[r2SCAN+rVV10] rhombohedral Ni3O8SbZn2 (space group R-3m, No. 166), In-on-Zn substitution (In_{Zn}), 1 of 4 replaced (remark: not the ground state): density of states within about 0.4 eV of the Fermi level = 0.185 states/eV per atom, spin polarisation near the Fermi level = 77.12 %, net spin moment of the cell = 11 μB, largest spin moment on one atom = 1.571 μB
[r2SCAN+D4] monoclinic BaCl2H2O7 (space group C2/c, No. 15), Se-on-Cl substitution (Se_{Cl}), 1 of 4 replaced: substitution energy = -1.64 eV
[GGA-PBEsol] monoclinic Al2B4FeMn3 (space group Cm, No. 8): calculated band gap = 0.00 eV
[DFT-LDA] PdAu3In2 (space group C2/m): density of states within about 0.4 eV of the Fermi level = 0.303 states/eV per atom
[PET-MAD-S 1.6 (machine-learned potential)] Ti4C2PSe (space group P-6m2), neutral P-on-Se antisite, 32-atom cell, from the pure elements: formation energy = 0.17 eV
[optB88-vdW] orthorhombic MoSe8TiW2 (space group Pmm2, No. 25): density of states within about 0.4 eV of the Fermi level = 0.346 states/eV per atom
[r2SCAN meta-GGA] rhombohedral BaLi2Mg2Si2 (space group R-3m, No. 166), (10-10) facet, 3.9-Å-thick slab: density of states within about 0.2 eV of the Fermi level = 0.319 states/eV per atom
[HSE06 hybrid DFT] trigonal N3YZr2 (space group P-3m1, No. 164), (10-10) facet, 14.2-Å-thick slab (remark: doubtful: it includes the strain energy of another functional's geometry): surface energy = 2.74 J/m2
[r2SCAN+D3(BJ)] MgCd5S2Se4 (space group R3), As substituting for Se (next to 3 Cd and 1 Mg), 1 in 8 (remark: doubtful: it includes the strain energy of another functional's geometry): substitution energy = 2.50 eV
[r2SCAN meta-GGA] half-Heusler NiSbTi, Cu-on-Ni substitution (Cu_{Ni}), 1 of 8 replaced: density of states within about 0.4 eV of the Fermi level = 1.135 states/eV per atom
[HISS] Fe4Co3Pd (space group I4/mmm), (100) surface, 5.8 Å film: net magnetic moment = 2.33 μB/atom
[r2SCAN meta-GGA] HfS2Te2Zr, Nb-on-Hf substitution (Nb_{Hf}) in a sheet, 1 of 6 replaced: work function = 5.05 eV
[SG4] Ti3Ga (space group Pm-3m), (111) surface, 11.5 Å film: surface energy = 2.16 J/m2
[r2SCAN meta-GGA] Ti5WRu4 (space group P4/mmm), (110) surface, 8.6 Å film: work function = 4.63 eV
[HSE06 hybrid DFT] rhombohedral Co2IrPt (space group R-3m, No. 166), (11-20) facet, 4.0-Å-thick slab: density of states within about 0.2 eV of the Fermi level = 0.228 states/eV per atom, largest spin moment on one atom = 2.451 μB
[r2SCAN-L] tetragonal Al5RuTi (space group P4/mmm, No. 123): density of states within about 0.4 eV of the Fermi level = 0.427 states/eV per atom
[SCAN+rVV10] rhombohedral Pd4ScSn2Y (space group R-3m, No. 166), Al-on-Sn substitution (Al_{Sn}), 1 of 8 replaced: density of states within about 0.4 eV of the Fermi level = 0.456 states/eV per atom
[r2SCAN meta-GGA] PtTe5 (space group Cmmm), (100) surface, 8.2 Å film: calculated band gap = 0.00 eV
[SOGGA] Co3NiPt4Se16 (space group P1) (remark: doubtful: it includes the strain energy of another functional's geometry): formation energy = -0.37 eV/atom
[PBEsol+DMFT] tetragonal CaFeIrP2 (space group I-4m2, No. 119): largest lasting moment of a d shell in the paramagnet = 0.264 μB, largest instantaneous moment of a d shell = 1.670 μB, mass enhancement of the quasiparticles = 1.209
[r2SCAN meta-GGA] tetragonal FeHf6Ni (space group I4/mmm, No. 139): formation energy = -0.07 eV/atom
[HSE06 hybrid DFT] CdHg5Te6 (space group P3m1), neutral Te vacancy (site 4 of 6), 36-atom cell, from the pure elements (remark: doubtful: it includes the strain energy of another functional's geometry): formation energy = 1.61 eV
[r2SCAN meta-GGA] monoclinic NTaV2 (space group C2/m, No. 12), (010) facet, 4.4-Å-thick slab: work function = 4.21 eV
[vdW-DF2] monoclinic Cu2NiSn4 (space group C2/m, No. 12), (010) facet, 6.2-Å-thick slab: work function = 4.34 eV